Formula	Symmetry	Functional	Remark	Result
Au5Si	Cm	r²SCAN	-	plasma frequency 5.23 eV; rms Fermi velocity 8.58 ×10⁵ m/s; resistivity times mean free path 16.3 ×10⁻¹⁶ Ω m²; lowest plasma frequency 4.91 eV; highest plasma frequency 5.62 eV; resistivity times mean free path along best axis 13.4 ×10⁻¹⁶ Ω m²
Pd2Pt8Sb	No. 12	r²SCAN	-	unscreened plasma energy of free electrons 3.36 eV; least unscreened plasma energy over polarisations 3.21 eV; plasmonic quality −ε1/ε2 at 633 nm 0.57; sunlight absorbed by an opaque piece 28 %; daylight through a 10 nm film 19 %; width of hyperbolic range 0.00 eV
Au9Sn	No. 12	r²SCAN	-	mean interband ε2 from 800 to 2500 nm 40
ScCu2Al2	I4/mmm	r²SCAN	-	mean Bader charge (Sc) 1.59 e; mean Bader charge (Cu) -2.00 e; mean Bader charge (Al) 1.20 e
Y2Co2Ga	No. 15	r²SCAN	-	magnetic moment 0.00 μB per atom
Rb3MnF7	P4/mbm	r2SCAN+U	-	effective density of valence states at 300 K 2.5e+21 per cm³; distance to the next valence band of its spin 0.00 eV; distance to the valence top of the other spin 0.00 eV
Zr5Au3S	P63/mcm	r²SCAN	-	states at the Fermi level per eV per atom of its element (Zr 4d) 1.22; states at the Fermi level per eV per atom of its element (Au 5d) 0.16; states at the Fermi level per eV per atom of its element (S 3p) 0.087
Nd4O4Se3	No. 38	r2SCAN shifted to the HSE06 gap	4f levels left out	calculated onset above band gap 0.17 eV; onset of direct absorption at 10 per μm 2.47 eV; direct absorption at 589 nm 0.00 per μm; efficiency of an ideal solar cell 0.5 μm thick by direct absorption 14.0 %
AuSbTe2	No. 166	r2SCAN+rVV10	metallic, and in good metals electrons carry most of the heat	bulk over shear modulus 2.97; longitudinal sound speed 3.42 km/s; transverse sound speed 1.65 km/s; mean sound speed 1.85 km/s; Debye temperature 184 K; minimum lattice thermal conductivity 0.42 W/(m K)
Ag6CrF12	No. 148	r²SCAN	-	log moment slope with log volume -0.42; hydrostatic bulk modulus 66.9 GPa
Ca3AlN3	No. 63	HSE06	-	calculated least direct gap 1.28 eV; calculated band gap with spin-orbit coupling 1.06 eV
K4CdNp3O12	No. 229	r²SCAN	-	energy above hull 0.0 meV/atom; cohesive energy 5.27 eV/atom; density 6.34 g/cm³; formation energy with spin-orbit coupling -2.727 eV/atom